Q: What does LDA give for vacancy-compensated antipolar Pbca-Hf0.5Zr0.5O2 (3.12 cation% Y, 3.12 cation% Gd, 1.56% of O sites vacant) (stress-free, one quasi-random Hf15Zr15YGdO63 cell) (remark: not checked against measurements)?
A: The shortest lattice parameter of the pseudocubic cell is 4.985 Å, the second-longest pseudocubic lattice parameter is 5.044 Å and the longest pseudocubic lattice parameter is 5.207 Å.

Task: estimate the PBEsol result for tetragonal P42/nmc ZrO2 co-doped with Y on 6.25% of cation sites and F on 3.12% of anion sites (stress-free, one quasi-random Zr30Y2O62F2 cell) (remark: the same calculation in r2SCAN+rVV10 missed its lab check).
Answer: average clamped static dielectric constant 51.6, lowest principal clamped static permittivity ε^S 20.4, intermediate principal clamped static permittivity ε^S 65.5 and maximum principal value of the clamped static dielectric tensor (constant strain) 68.8

Task: estimate the r²SCAN ΔSCF on HSE06 geometries result for an Al atom (bonded to 4 N at 1.89 to 1.93 Å; 1.7 Å into the Al0.25Ga0.75N from the interface at the N face (000-1) of Al0.25Ga0.75N) in a stack of Al2O3 on (0001)-oriented Al0.25Ga0.75N (remark: atoms' shifts narrowly missed their lab check; one small model of the interface; the glass has partly ordered; the frozen core made Al's shifts 12% off in test molecules).
Answer: EB − ⟨EB⟩ for Al 2p (average taken inside the Al0.25Ga0.75N) 0.12 eV

Task: estimate the DLPNO-CCSD(T)/CBS//B3LYP-D4 plus ωB97M-V/SMD solvation result for the transformation of H2O plus SiH(SiH3)2(OSiH3) into Si(OH)(SiH3)2(OSiH3) plus H2 under aqueous conditions (undissociated molecules at 1 mol/L in pure water, no explicit solvent) (remark: checked against only a few measurements).
Answer: free energy of reaction ΔGr (T = 25 °C) -71.5 kJ/mol

Task: estimate the ωB97M-V/C-PCM//B3LYP-D4 result for the aqueous cleavage of the Si-O bond of Si(OH)2-O in the ring Si(OH)2O(SiH2O)3 (a cluster model of SiO2) by acid hydrolysis with H3O⁺ (3 further explicit waters, etchant at 1 mol/L, associative path) (remark: this method missed its lab check; probably too high, as the hydronium must stay beside the bond).
Answer: Gibbs free energy of the reactant complex relative to the separated reactants at 25 °C 42.9 kJ/mol, Gibbs free energy at 25 °C of adduct intermediate Int1 referenced to the infinitely separated reactants 97.5 kJ/mol, free energy of intermediate 2 (an adduct) with respect to the isolated reactants at 25 °C 89.5 kJ/mol, Gibbs energy ΔG at 25 °C of transition state 3 (silicon–oxygen bond cleavage accompanied by hydrogen transfer) referenced to infinitely separated reactants 89.1 kJ/mol and ΔG of the product complex vs. separated reactants (25 °C) 62.6 kJ/mol

Q: What does PBE0-D3(BJ)//ωB97M-V give for the gas-phase reaction Ir(iPr-amd)(chd) + NH3 → Ir(NH2)(chd) + HiPr-amd (chd: 1,3-cyclohexadiene, iPr-amd: N,N'-diisopropylacetamidinato) (remark: not checked against measurements; the saddle lies below the separated products; the barrier from the reactants' complex may be much higher)?
A: The ΔH‡ (298 K), one step, relative to separated reactants is 24.1 kJ/mol.

Task: estimate the r²SCAN+rVV10 result for the reaction Hf-O + HF → Hf-F + H-O of one molecule with one Hf-O bond in Hf2Si2O5N2 glass (at one 2.04 Å bond picked for a low transition state, with the attacked Hf bonded to 2 N and 3 O, and the leaving O to 3 Hf at angles of 100° and 143° to the bond) (remark: barely checked against measurements; a learned potential made the glass; probably about 0.2 eV too low, to judge by coupled cluster on molecules; the search is unsure in glasses with a metal; the attacked bond doesn't fully break).
Answer: ETS (vs. free gas + empty glass) -0.79 eV and barrier height from the molecule's lowest-energy configuration adjacent to the bond 0.10 eV

Q: What does RPBE give for a cluster of 6 silver atoms on the ruthenium (0001) surface with a quarter monolayer of oxygen ordered (2×2) in hcp hollow sites (unreacted with the surface) (remark: the same calculation in r2SCAN+rVV10 missed its lab check; a larger cell may hold a lower, longer shape)?
A: The energy of the heaped or upright form less the flat-lying form is -0.15 eV.

Q: What does vdW-DF2 give for InMe2Cl adsorbed on bare Cu(111) (coverage 1.14 per nm², reacted: split into InCH3 (on Cu), CH3 (on Cu) and Cl (on Cu), 1 In-C and 1 In-Cl bonds opened)?
A: The closest bonding distance of adsorbate C to surface Cu is 2.04 Å.

Q: What does HISS give for a +2 charged peroxide defect (self-trapped holes) in amorphous indium gallium zinc oxide (In:Ga:Zn = 1:4:1) (on atoms within a few Å of an O site at the top of the valence band, originally bonded to Ga at 1.86 Å, Zn at 2.01 Å, Zn at 2.03 Å, Zn at 2.19 Å, Fermi level at the conduction band minimum, against the perfect film) (remark: a learned potential made the glass; not checked against measurements, and a related check on crystals missed; one site in one model)?
A: The energy of formation for charge state +2 is 4.99 eV.

Q: What does optB88-vdW//rev-vdW-DF2 give for an adlayer of CH3 on N/Ti-terminated TiN(100) (1.07 nm² cell) (remark: not checked against measurements)?
A: The average binding energy per adsorbate at 0.9 per nm², with negative meaning bound is -1.88 eV, the average binding energy per adsorbate at 2.8 per nm², with negative meaning bound is -1.87 eV, the average binding energy per adsorbate at 5.6 per nm², with negative meaning bound is -1.83 eV, the average binding energy per adsorbate at 6.5 per nm², with negative meaning bound is -1.78 eV, the average binding energy per adsorbate at 7.5 per nm², with negative meaning bound is -1.72 eV and the average binding energy per adsorbate at 8.4 per nm², with negative meaning bound is -1.63 eV.

Q: What does HSE06 give for F interstitial defect in amorphous In2O3 (Fermi level at the conduction band minimum, against ½F2) (remark: a learned potential made the glass; not checked against measurements)?
A: The standard deviation of the formation energy over sites, charge state -1 is 0.31 eV.

Q: What does r²SCAN give for an O atom (bonded to 2 In and 1 Ga; 2.94 Å from the defect) at an O vacancy holding one H (charge +1; as H on metal; the missing O was bonded to 3 In and 1 Zn; nearest metals Zn at 2.0 Å, In at 2.0 Å, In at 2.7 Å, In at 3.1 Å and Ga at 3.3 Å) in a-InGaZnO4 cooled at a rate of 3 × 10¹² K/s (remark: not checked against measurements; a learned potential made the glass; without the cell's charged background, about 0.2 eV higher per unit of positive charge; with the core hole its sign may differ)?
A: The initial-state contribution to the O 1s binding energy shift from the average over O atoms in the defect-free film is 0.19 eV and the initial-state contribution to the O 1s binding energy shift, referenced to the same atom with no defect present is 0.00 eV.

Task: estimate the PBEsol + non-self-consistent spin-orbit coupling on rescaled r²SCAN geometries result for a free-standing 1.17 nm thick (110) film of Ta (Im-3m) (5 atomic layers, with 6.5 Cl atoms/nm² adsorbed in an ordered layer on the top face, 300 K, current along [1-1-1]) (remark: not checked against measurements).
Answer: conductance per unit width in the ballistic limit 16.7 G₀/nm, ballistic conductance per unit cross-sectional area 1.11 ×10¹⁵ S/m², ratio of ballistic conductance per cross-sectional area to that of the bulk 0.614, σ/σ_bulk (same constant τ) 0.390 and ballistic conductance ratio G/G_clean (same crystallographic direction) 0.839

Task: estimate the DD-PBE0 on HSE06 geometries result for Si on the Hf site in hafnon (HfSiO4) (charge +2, spin 1, about C1 symmetry, nucleus: Si with 4 O at 1.60 to 1.72 Å, 1.72 Å from the atom with the most spin) (remark: a lower, rearranged state exists; the isotropic part lacks core polarization).
Answer: ²⁹Si isotropic hf coupling (Axx + Ayy + Azz)/3 14.8 MHz and b(²⁹Si) (A∥ = a + 2b) -0.48 MHz

Task: estimate the r²SCAN with a full core hole result for an O atom (neighbours Ga at 2.02 Å (which has 4 O), Zn at 2.03 Å (4 O), In at 2.14 Å (5 O), In at 2.15 Å (5 O); 2.39 Å from the defect) at an O vacancy (charge 0; the missing O was bonded to 1 In, 1 Ga and 2 Zn; nearest metals Ga at 1.7 Å, In at 1.8 Å, Zn at 1.9 Å, Zn at 2.8 Å and Zn at 2.9 Å) in amorphous phase of In-Ga-Zn-O with 5:1:6 cation stoichiometry (remark: such values missed their lab check; a learned potential made the glass).
Answer: change in oxygen K-edge X-ray absorption onset energy from that of the same atom without the defect -0.22 eV and O K-edge absorption centroid shift relative to the same atom without the defect 0.01 eV

Q: What does HSE06+D3(BJ)//r²SCAN+rVV10 give for Mo_2 cluster supported on a MoS2 monolayer (unreacted with the surface) (remark: the same calculation in r2SCAN+rVV10 missed its lab check; rests on an intact structure that is metastable against reacting with the surface)?
A: The energy of the heaped or upright form less the flat-lying form is 0.24 eV.

Q: What does LAK on r²SCAN geometries give for InGaZnO4 (R3m) with [Ti_Ga] = 7.7×10²⁰ cm⁻³ (6.25% of all Ga sites) (crystal with Ga and Zn in separate layers, periodic array of neutral dopants, at the undoped r2SCAN lattice, no spin-orbit coupling) (remark: not checked against measurements)?
A: The band velocity at the Fermi surface normalized to the undoped band's (corrected for the dopant array's band folding) is 0.96, the Fermi-surface spectral weight of the unfolded band is 97 %, the Ti-projected weight of the band at EF is 1.5 % and the replaced-atom character of the undoped band at the Fermi surface is 1.0 %.

Task: estimate the ωB97M-V//ωB97X-D3(BJ) result for the gas-phase dissociation SnCl4(py)⁺ (in loosely held pieces) → SnCl4 + pyridine⁺ (py: pyridine) (remark: not checked against measurements; DFT may falsely share the charge between the ion's pieces).
Answer: E_diss at 0 K 0.38 eV

Q: What does r²SCAN+rVV10//rev-vdW-DF2 give for the reaction 3 MoBr4(g) + 7 SiHCl3(g) + H2(g) → Mo3Si(s) + 6 SiBr2Cl2(g) + 9 HCl(g) (remark: this method missed its lab check, putting depositions too far uphill)?
A: The ΔE_elec of reaction is 0.59 eV, the ΔG_rxn (200 °C, each gas at 1 bar) is -1.54 eV, the ΔG_rxn (300 °C, each gas at 1 bar) is -1.97 eV and the ΔG_rxn (400 °C, each gas at 1 bar) is -2.39 eV.

Q: What does PBEsol (partly with r²SCAN force constants) + T-matrix and Boltzmann transport give for F at the C position in 4H-SiC (4H polytype, hexagonal (h) C site, charge -1, F relaxed off the site, no free-carrier scattering, averaged over directions) (remark: the same calculation in r2SCAN missed its lab check on dopants that give free carriers; the defect's scattering is probably a little low; from a small supercell, whose images affect the defect strongly)?
A: The defect concentration for a 10% reduction in lattice thermal conductivity at 300 K is 1.7e+18 cm⁻³ and the defect concentration for a 50% reduction in lattice thermal conductivity at 300 K is 3.4e+19 cm⁻³.

Q: What does HSE06-D3(BJ)//r²SCAN+rVV10 give for tetrakis(dimethylamido)hafnium adsorbed on a full inhibitor layer of trimethoxy(propyl)silane (bound by Si(nPr)(OMe)3 + H* → SiC5H13O2* + CH4O; 1.6 per nm²) on amorphous Ta2O5 with 4.7 OH/nm² (1.27 nm² cell) (remark: not checked against measurements; one patch of a glass that a learned potential made; the slab has a lower form)?
A: The molecular adsorption energy (negative if bound) is -0.99 eV.

Task: estimate the PBE0-D3(BJ)//ωB97X-D3(BJ) result for gaseous ZrCpH2⁻ (triplet, anion of: (cyclopentadienyl)dihydridozirconium) (remark: the singlet is spin-contaminated, so the true gap may differ much).
Answer: ΔE(triplet → singlet) excluding zero-point energy 0.20 eV

Q: What does r²SCAN+rVV10 give for NiCp2 adsorbed on amorphous Al2O3 with 7.2 OH per nm² (coverage 0.90 per nm², intact) (remark: one small patch, and a learned potential made the glass; the surface is metastable, as it has a lower form)?
A: The surface distortion energy is 0.04 eV, the deformation energy of the adsorbate is 0.02 eV, the adsorbate-surface interaction energy E_int at the adsorbed geometry is -0.91 eV and the Ec^nl contribution to E_ads is -0.50 eV.

Task: estimate the HSE06 ΔSCF result for a Zn atom (bonded to 4 O at 1.92 to 2.06 Å; 6.7 Å into the amorphous InGaZnO4 from the interface) in a stack of a-Al2O3 on a-InGaZnO4 (remark: atoms' shifts narrowly missed their lab check; one small model of the interface).
Answer: ΔEB(Zn 2p) referenced to the average line position inside the a-InGaZnO4 layer -0.03 eV

Q: What does rev-vdW-DF2//r²SCAN+rVV10 give for phenylphosphonic acid adsorbed on methylated a-SiO2 representing SiOCH, with surface densities of 2.8 nm⁻² for Si-CH3 and 1.4 nm⁻² for OH (1.45 nm² cell) (remark: not checked against measurements; one patch of a glass that a learned potential made; the slab may have a lower form)?
A: The molecular adsorption energy (negative if bound) is -1.32 eV.

Task: estimate the PBE0-D3(BJ)//ωB97X-D3(BJ) result for the gas-phase reaction MoOCl4 + B(OH)(OSiH3)2 → MoO(OB(OSiH3)2)Cl3 + HCl (second reactant: a molecular model of boron's hydroxyl; surface modeled: silica) (remark: not checked against measurements).
Answer: enthalpic barrier at 298 K from infinitely separated reactants along the singlet reaction path 22.7 kJ/mol

Q: What does optB88-vdW//r²SCAN+rVV10 give for the reaction MoCl5 → MoCl4* + Cl* at a full inhibitor layer of pyrrole (bound by pyrrole → C4H4N* + ½ H2; 4.7 per nm²), less one molecule per cell, on bare (110) face of tungsten (1.48 nm² cell) (remark: not checked against measurements)?
A: The final-state energy with products adsorbed, relative to reactants at infinite separation is -1.95 eV.

Q: What does r²SCAN give for Si at the O position in rhombohedral YOF (R-3m) (remark: this charge state isn't settled)?
A: The Bader charge on Si for defect charge state q = +6 is 3.30 e, the Bader charge on Si for defect charge state q = +2 is 0.52 e, the Bader charge on Si for defect charge state q = +1 is -0.15 e, the Bader charge on Si for defect charge state q = -1 is -1.38 e, the Bader charge on Si for defect charge state q = -2 is -1.84 e and the Bader charge on Si for defect charge state q = -3 is -1.87 e.

Q: What does transition-state theory on HSE06-D3(BJ)//r²SCAN+rVV10 give for dicarbonyl(cyclopentadienyl)(ethyl)ruthenium adsorbed on Cu2O(100) with 5.6×10¹⁴ cm⁻² bridging OH (copper native oxide model) (1.43 nm² cell, gas at 10 Pa) (remark: not checked against measurements)?
A: The log₁₀ of the equilibrium fractional surface coverage of the undissociated molecule at 250 °C, reactions excluded is -5.7.

Q: What does r²SCAN+rVV10 give for WS2 (5 ML, layer sequence AbA CaC AbA CaC AbA) (sites lettered from the bottom, anions in capitals)?
A: The a (fixed at the monolayer value) is 3.173 Å, the potential step ΔV (upper minus lower vacuum) is 0.0 mV and the 2D electric polarization along the upward surface normal is 0.000 pC/m.

Task: estimate the r²SCAN+rVV10 result for the band of the rock of NH2 bonded to Si (one mode per cell) at the reacting site before the step N-HfCl3* + NH3 → N-HfCl2(NH2)* + HCl (earlier: HfCl4 binds at N-H and loses Cl as HCl) on β-Si3N4(0001) surface terminated with 6.0 NH2 and 6.0 NH per nm² (1.5 nm² cell) (remark: not checked against measurements; less sure, as it couples to atoms that were held).
Answer: infrared band strength per cell for out-of-plane polarisation 13 km/mol